BaNa2S2 in P-3m1 | MACE-MPA-0 (machine-learned potential) (remark: without LO-TO splitting) | highest Γ-point phonon frequency 211 1/cm
KLiTa2O6 in R3, at 6 GPa | PBE | mh* (harmonic average over directions) 2.262 m_e
Ga2Ge2Te5 in P-3m1 | rVV10 | lowest zone-center optical phonon frequency (negative if imaginary) -60.64 1/cm
MgHg3S2Se2 in Cm | PBEsol | volumetric mass density 6.654 g/cm³ | ⟨dNN⟩ 2.530 Å | a-axis length 13.97 Å | b lattice parameter 4.233 Å | c-axis lattice parameter 7.277 Å | β angle of the conventional unit cell 100.2 degrees
AgIn2LiSe4 in I-4, No. 82 | PBEsol | electron band mass 0.11 m_e
SnTa3 in P63/mmc, No. 194 | r2SCAN | density of states within about 0.2 eV of the Fermi energy 0.973 states/eV per atom
AgBiLi2 in F-43m, No. 216 | r2SCAN | theoretical E_gap 0.00 eV
CrS2, 2D slab | HSEsol | theoretical E_gap 1.41 eV
WMoTe4 in P-6m2 | SCAN | electron band mass 0.45 m_e
alpha-GeSe in Pnma, -1% biaxial strain in the (100) plane | rVV10 | lowest zone-center optical phonon frequency (negative if imaginary) 22.74 1/cm
GdLiOS in P4/nmm, No. 129, +1% biaxial strain parallel to (001), zero out-of-plane strain | PBE | ⟨dNN⟩ 2.361 Å | shortest S nearest-neighbour distance 2.444 Å | longest S–X distance (X = first-shell neighbor) 2.444 Å
Br8PdPt in Imm2, No. 44 | RPBE | cell volume per atom 30.1 A^3/atom
TiSi3O8 in R-3m, -2.25% biaxial strain in the (11-20) plane, other dimensions held | PBEsol | ⟨dNN⟩ 1.634 Å | shortest Si nearest-neighbour distance 1.614 Å | longest Si–X distance (X = first-shell neighbor) 1.630 Å
inverse perovskite Ba3OPb in Pm-3m, No. 221 | PBE (remark: doubtful) | longitudinal wave velocity of the polycrystalline aggregate 3.364 km/s | aggregate shear-wave velocity VS 2.059 km/s | elastic-constant Debye temperature TD 206.9 K
InTeTh in P4/nmm, No. 129, with the lattice vectors of ThBiTe | PBEsol | C33 75.92 GPa | C44 31.04 GPa | ν (Hill average) 0.268 | longitudinal wave velocity of the polycrystalline aggregate 3.318 km/s | aggregate shear-wave velocity VS 1.868 km/s | elastic-constant Debye temperature TD 198.8 K
Cs2AgBiBr6 in Fm-3m, -2.4% biaxial strain in the (001) plane | PBEsol | volumetric mass density 5.192 g/cm³ | ⟨dNN⟩ 2.951 Å | shortest Cs nearest-neighbour distance 3.860 Å | longest Cs–X distance (X = first-shell neighbor) 3.947 Å | lattice strain perpendicular to the (001) planes 1.877 %